Calculated properties

an O vacancy near the interface of amorphous Al2O3 on monolayer WSe2, 5.8 Å into the amorphous Al2O3 from interface 1, at a site bonded to 4 Al / r²SCAN+rVV10 (remark: one site in one model; a metastable level in HSE06; the same calculation in HSE06 missed its lab check) / energy separation from the monolayer WSe2 VBM up to the (+1/0) transition level: 1.16 eV
HI* → H* + I* on NiAl(110) (Al/Ni-terminated) with 7.5 I/nm² preadsorbed, in-plane cell area 0.94 nm² / harmonic transition-state theory on rev-vdW-DF2 (remark: this method missed its lab check on clean surfaces' barriers; the barrier may be too high, as the path starts above the reactants' lowest state; the layer rearranges into a higher form than its reference, and a lower one may exist) / log10 k_f(200 °C) in s⁻¹: 7.0 / log10 k_f(300 °C) in s⁻¹: 7.9 / log10 k_f(400 °C) in s⁻¹: 8.6 / log10 of the probability of reaction per impinging gas molecule at 300 °C, provided the layer does not block it: -4.4
α-Al2O3 (R-3c), Si-C pair (Si_Al–C_Al), charge -1, spin 1/2, about C1 symmetry, nucleus: Al with 6 O at 1.83 to 2.10 Å, 3.13 Å from the atom with the most spin / DFT-HSE06 (remark: the isotropic part lacks core polarization) / ²⁷Al isotropic hyperfine coupling constant: 13.3 MHz / b(²⁷Al) = (A_∥ − A_iso)/2: 1.49 MHz
amorphous multicomponent oxide with In, Ga and Zn cations in a mole ratio of 1:2:1, In atom (with a share of the trapped electrons; neighbours O at 2.13, 2.16, 2.16 and 2.58 Å; nearest metal Zn at 2.59 Å; 2.55 Å from the defect) at an O vacancy holding one H (charge -1; as H on metal; the missing O was bonded to 1 In, 1 Ga and 1 Zn; nearest metals Ga at 1.8 Å, Zn at 2.1 Å, In at 2.6 Å, Zn at 3.0 Å and Ga at 3.2 Å) / LAK on r²SCAN geometries (remark: such values missed their lab check, which had only other elements; a learned potential made the glass; it may ionize in a larger cell; metals trap two of the electrons, and in HSE06 such forms are almost never as stable as charge +1) / quadrupole coupling constant C_Q of ¹¹⁵In: -303 MHz / quadrupolar asymmetry parameter η_Q: 0.28
amorphous In2O3 (a-In2O3), O atom (bonded to 3 In; 3.61 Å from the defect) at interstitial H (charge -1; as H on metal; nearest metals In at 1.7 Å, In at 3.1 Å, In at 3.1 Å, In at 3.2 Å and In at 3.5 Å) / DFT-r2SCAN (remark: such values missed their lab check; a learned potential made the glass; usually not the lowest form at this charge; includes a lasting rearrangement of the glass) / ¹⁷O NMR quadrupolar coupling parameter C_Q: 5.39 MHz / quadrupolar asymmetry parameter η_Q: 0.46
a-InGaO (In:Ga = 1:2), In atom (bonded to 6 O; 3.39 Å from the defect) at an O vacancy holding one H (charge +1; as H on metal; the missing O was bonded to 1 In and 2 Ga; nearest metals Ga at 1.7 Å, In at 2.0 Å, Ga at 2.6 Å, Ga at 3.3 Å and In at 3.4 Å) / DFT-r2SCAN (remark: such values missed their lab check, which had only other elements; a learned potential made the glass) / quadrupole coupling constant C_Q of ¹¹⁵In: 232 MHz / quadrupolar asymmetry parameter η_Q: 0.37
initially bare m-HfO2(-111) after adsorption of 10.7 HBr/nm², removal of one surface atom as HfBr4(g), surface area of 1.31 nm² per cell / r²SCAN+rVV10 (remark: not checked against measurements; a rebuilt layer, which a real surface needn't reach; an upper bound) / ΔE_removal at the most favorable site found, with any ligands drawn from the surface: 3.82 eV
zinc blende AlN co-doped with 25% Be and 25% Sn on the cation sites, zero stress, one Al24Be12Sn12N48 special quasirandom structure (SQS) / r²SCAN+rVV10 / volume per cation: 21.53 Å³
Pt (Fm-3m), Rh on Pt's site at the coherent twin boundary on (111) / RPBE on r²SCAN geometries (remark: not checked against measurements) / E_seg at the site nearest the fault plane, negative for binding: 0.007 eV / minimum segregation energy among sites near the fault, negative if attractive: -0.011 eV
cubic Cu2O (Pn-3m), substitutional Zn impurity at the Cu site, total spin moment of 0 μB in the +1 charge state and 1 μB in the 0 charge state / DFT-r2SCAN (remark: such values missed their lab check) / Franck–Condon relaxation energy in charge state +1 after a vertical transition from charge state 0: 0.15 eV / Franck–Condon relaxation energy in charge state 0 after a vertical transition from charge state +1: 0.13 eV
aqueous-phase ligand exchange [Y(C2O4)(H2O)7]⁺ + C2O4²⁻ → [Y(C2O4)2(H2O)4]⁻ + 3 H2O, ligand, in any protonation state: oxalate / PBE0-D3(BJ)/SMD//B3LYP-D4 with 12 explicit outer waters (remark: the same calculation in ωB97M-V/SMD missed its lab check; the method's mean absolute error on like measurements is 3.3 log units) / common logarithm of the equilibrium binding constant at 25 °C: 9.2
amorphous multicomponent oxide with In, Ga and Zn cations in a mole ratio of 4:1:1, In atom (bonded to 5 O; to 6 O without the defect; 2.59 Å from the defect) at an O vacancy (charge 0; the missing O was bonded to 2 In, 1 Ga and 1 Zn; nearest metals Zn at 1.7 Å, Ga at 2.0 Å, In at 2.4 Å, In at 2.6 Å and Ga at 3.2 Å) / DFT-r2SCAN (remark: not checked against measurements; a learned potential made the glass; with the core hole its sign may differ) / initial-state In 1s core-level binding energy shift relative to the In average in the defect-free film: 0.17 eV / ΔE_B(In 1s, initial state) with respect to the same site in the defect-free cell: 0.04 eV
beta-Ga2O3, H-Li pair (H_i–Li_Ga), charge 0, spin 1/2, on the Ga site with 4 O at a mean 1.84 Å, about C1 symmetry, nucleus: Ga with 6 O at 1.92 to 2.08 Å, 2.0 Å from the atom with the most spin / r²SCAN on HSE06 geometries (remark: the sign means little, as η is near 1) / C_Q(⁶⁹Ga): 9.22 MHz
TiN(001)/a-HfO2/a-SiO2/TiN(001) with 1.7 nm⁻² of excess O, Ti atom (bonded to 5 N at 2.05 to 2.13 Å; 2.2 Å from the defect's centre; 4.2 Å into the electrode from the electrode's outer plane against the amorphous HfO2) at an N vacancy (4.2 Å into the electrode from the electrode's outer plane against the amorphous HfO2) in a stack / PBEsol ΔSCF on r²SCAN geometries (remark: atoms' shifts narrowly missed their lab check; one small model of the interface; the stack has a lower, rebuilt form) / defect-induced shift in the Ti 2p binding energy of the same atom: -0.29 eV / Ti 2p core-level shift in the initial-state approximation, with respect to the same atom in the absence of the defect: -0.33 eV / final-state contribution to the Ti 2p core-level shift relative to the same atom without the defect: 0.04 eV
gaseous ReMe, name: methylrhenium / G0W0@ωB97X-D3(BJ)//ωB97X-D3(BJ) (remark: not checked against measurements) / ionization energy of occupied level 1, counted from the highest, degenerate levels grouped: 6.6 eV / ionization energy of occupied level 2, counted from the highest, degenerate levels grouped: 8.7 eV / ionization energy of occupied level 3, counted from the highest, degenerate levels grouped: 9.2 eV / ionization energy of occupied level 4, counted from the highest, degenerate levels grouped: 11.0 eV / ionization energy of occupied level 5, counted from the highest, degenerate levels grouped: 11.5 eV / ionization energy of occupied level 6, counted from the highest, degenerate levels grouped: 14.2 eV
reaction Ru(C6H6)(chd)* → Ru(cyclo[CH2CHCHCHCHCH])(C6H6)* + H* on Al-terminated RuAl(100) precovered with 22.3 Ru per nm², 1.61 nm² cell, chd: 1,3-cyclohexadiene / rev-vdW-DF2 (remark: the barrier may be far too high, as the path may not begin at the reactant's lowest pose; the saddle has no imaginary mode on a rigid slab; the program warned about an electronic state; the search may have missed a lower arrangement of the layer; DFT didn't follow the whole path) / transition-state C–H bond length for the bond being broken: 1.11 angstrom / q_Bader(ads) at the TS: -0.69 e / ΔZPE‡ (forward): 0.01 eV
added Ga atom in a-LaAlO3, charge +1, Fermi level at the gap centre, ⟨lowest-energy site⟩ averaged over the simulation cells / HSE06 on r²SCAN geometries (remark: not checked against measurements; a learned potential made the glass) / solution energy relative to a free gallium atom: -2.03 eV
cubic ScAl (Pm-3m), vacancy-mediated La diffusion, initial configuration La on Al site plus V(Al), ground-state pair has La shifted to the Sc site / optB86b-vdW on r²SCAN geometries (remark: not checked against measurements; the whole cell distorts, so it may depend on the cell's size; an upper bound; activation energies built on it missed their lab check) / E_m (3D): 2.90 eV / energy of the highest solute–vacancy exchange transition state above the lowest-energy solute–vacancy pair: 1.78 eV
(0001) face of ruthenium with 25% of its hcp hollows filled by oxygen in a 2×2 superstructure, Ge atom (bonded to 4 Cl) of intact adsorbed GeCl4, 0.99 nm⁻² coverage / RPBE ΔSCF on r²SCAN+rVV10 geometries (remark: not checked against measurements; a 3p hole stands in for the 3d one; at best metastable, as a reacted form is lower) / E_B(Ge 3d5/2) + Φ(adsorbate-free surface) − E_B(Ge 3d5/2 of Ge bonded to 4 Cl in gas-phase GeCl4): -2.92 eV
cubic InP (F-43m), P primary knock-on atom (PKA), 10.9 eV PKA bonded to 4 In, 144-atom supercell, 0 K, recoil along [0.75 0.4 1], 54° from the direction to a bonded neighbor, impact parameter 1.4 Å relative to the P atom 3.9 Å ahead, single trajectory / r²SCAN molecular dynamics (remark: may be off, as a trajectory didn't conserve energy well) / distance of the primary knock-on atom (PKA) from its initial position at 435.84 fs: 4.49 angstrom / distance of the primary knock-on atom (PKA) from its initial position at 654.97 fs: 4.49 angstrom / distance of the primary knock-on atom (PKA) from its initial position at 978.46 fs: 4.12 angstrom / distance of the primary knock-on atom (PKA) from its initial position at 1465.35 fs: 3.86 angstrom
reaction AlI3* → AlI2* + I* on Al-terminated γ-TiAl(110) precovered with 3.7 CH3CH(CH3)O per nm², in-plane cell area 1.37 nm² / optB88-vdW//rev-vdW-DF2 (remark: the same calculation in rev-vdW-DF2 missed its lab check on clean surfaces' barriers; the saddle has no imaginary mode on a rigid slab; the layer rearranges into a higher form than its reference, and a lower one may exist; the search may have missed a lower arrangement of the layer; the barrier may be too low, as DFT didn't follow the whole path; an earlier saddle may be higher; the clean surface's value is doubtful) / transition-state energy relative to that on the clean surface, both referenced to the gas phase: 1.64 eV
amorphous multicomponent oxide with In, Ga and Zn cations in a mole ratio of 5:1:3, O atom (bonded to 2 In and 2 Zn; 3.46 Å from the defect) at an O vacancy (charge +2; the missing O was bonded to 2 In and 1 Ga; nearest metals In at 1.4 Å, In at 2.5 Å, Zn at 2.9 Å, Ga at 3.0 Å and Zn at 3.3 Å) / LAK on r²SCAN geometries (remark: such values missed their lab check; a learned potential made the glass; includes a lasting rearrangement of the glass) / ¹⁷O NMR quadrupolar coupling parameter C_Q: -2.54 MHz
Si in place of an interfacial Al atom in the RuAl(110)/Ti(0001) coincidence cell, 1.26 nm² of interface per solute atom, supercell with 10:18 surface cells, rotation angle 5.3°, in-plane strains in Ti of -2.2% and -4.2% / DFT-PBEsol (remark: not checked against measurements; an idealized interface, with no sites tried inside the Ti; a lower structure may exist; a lower, rearranged form isn't counted) / energy of the solute at its most stable segregation site minus that on a substitutional site in bulk RuAl: -0.01 eV
solid Re(C12H21N2)O3 (C12H21N2 has SMILES Cc1c(C(C)(C)C)n[n-]c1C(C)(C)C), molecular solid crystallizing in P21/c, primitive cell containing 4 formula units / r²SCAN+rVV10//rev-vdW-DF2 (remark: the same calculation in rev-vdW-DF2 missed its lab check on differences between like compounds) / E_sub (no ZPE or thermal corrections): 136.9 kJ mol⁻¹ / enthalpy of sublimation at 298 K, estimated as the static sublimation energy minus 2RT: 131.9 kJ mol⁻¹
HfZrO4 (Pc), vacancy-Y pair (V_O–Y_Zr), polar orthorhombic phase, Hf and Zr in alternate (001) planes, charge 0, spin 1/2, on the O site with 1 Hf and 2 Zr at a mean 2.11 Å, about C1 symmetry, nucleus: Y with 7 O at 2.20 to 3.00 Å, part of the defect, 3.82 Å from the atom with the most spin / r²SCAN on HSE06 geometries (remark: the isotropic part lacks core polarization) / ⁸⁹Y isotropic hyperfine coupling constant: -75.0 MHz / ⁸⁹Y uniaxial hyperfine constant (A∥ − a_iso)/2: -6.80 MHz
amorphous multicomponent oxide with In, Ga and Zn cations in a mole ratio of 2:1:2, interstitial H (charge 0; as H on metal; nearest metals Zn at 1.7 Å, Zn at 1.8 Å, In at 2.9 Å, In at 3.3 Å and In at 3.5 Å) / DFT-HSE06 (remark: not checked against measurements; a learned potential made the glass; the structure isn't a minimum in HSE06) / energy of this form relative to the mean of the charge states either side, positive when it is never stable, counting only the hydride at -1: 2.00 eV
4H-SiC (P63mc), Hg on Si's site, 4H polytype, charge -1, spin 1/2, on the hexagonal site of Si, about C1 symmetry, nucleus: C with 4 Si at 1.88 to 1.89 Å, 2.87 Å from the atom with the most spin / DFT-HSE06 / smallest-magnitude principal value of the ¹³C hyperfine tensor: 5.24 MHz / ¹³C hyperfine tensor eigenvalue with the second-largest absolute value: 5.37 MHz / ¹³C hyperfine principal value A_zz (largest in magnitude): 29.2 MHz / core polarisation term of the ¹³C isotropic HFCC: -8.93 MHz
initially adsorbate-free p(2×2) buckled-dimer Si0.5Ge0.5(100), bearing 4.9 adsorbed H atoms per nm², removal of one surface atom as SiH4(g), surface area of 1.23 nm² per cell / rev-vdW-DF2//r²SCAN+rVV10 (remark: not checked against measurements; an upper bound; one random arrangement of the alloy) / ΔE_removal at the most favorable site found, with any ligands drawn from the surface: 3.37 eV
association complex formed by MoH2Cl2 and AlH3 in the gas phase before they exchange ligands to yield MoH3Cl and AlH2Cl, 2S+1 = 3 / r²SCAN-D4//ωB97X-D3(BJ) (remark: not checked against measurements) / enthalpy relative to the separated reactants at 298 K: -145.2 kJ mol⁻¹
CH3C(O)2CC(O)O* fragmentation step giving CH3C(O)O* + CC(O)O* on an Rh(100) slab / optB88-vdW//rev-vdW-DF2 (remark: not checked against measurements) / ΔE_rxn (species adsorbed separately): -0.72 eV
hexagonal Ti2AlC (P63/mmc), interstitial Cd / PBEsol on r²SCAN geometries (remark: not checked against measurements; it pushes an atom of Al off its site) / heat of solution of Cd from bulk cadmium: 1.52 eV
F on O's site in amorphous Ga-Zn oxide (Ga:Zn = 2:1), at an O site originally bonded to Ga at 1.83 Å, Ga at 1.84 Å, Zn at 2.02 Å / DFT-HSE06 (remark: a learned potential made the glass; not checked against measurements; one site in one model) / energy of the oxygen vacancy filling reaction with half a molecule of F2 (defect charge 0 unfilled and +1 filled, Fermi level at the conduction band minimum, negative if favoured): -3.89 eV / energy of the oxygen vacancy filling reaction with half a molecule of F2 (defect charge +2 unfilled and +1 filled, Fermi level at the conduction band minimum, negative if favoured): -5.35 eV